LaThPd6 in P4/mmm by r²SCAN → cell volume per atom 18 Å^3/atom
Cu7RuV8O32 in P1, #1 by HSE06+D3 → cell volume per atom 10 Å^3/atom
Y3CuGe2 in Pnma, #62 by r2SCAN+rVV10 → cell volume per atom 23 Å^3/atom
CaZr(BO3)2 in R-3, #148 by r²SCAN → cell volume per atom 11 Å^3/atom